Simulation summary

At the rev-vdW-DF2 level, solid Cr2(C11H19N2)4 (C11H19N2 has SMILES CC(C)(C)c1cc(C(C)(C)C)[n-]n1) (molecular crystal in the P2/c structure, primitive cell of 4 formula units) (remark: the crystal's bond lengths may be wrong, to judge by measurements) shows a mean Cr-N bond length of 2.003 Å, a mean bridged Cr-Cr distance of 2.433 Å, a shortest intermolecular H-H contact of 2.25 Å, a shortest intermolecular C-H contact of 2.93 Å and a shortest intermolecular C-C contact of 3.59 Å.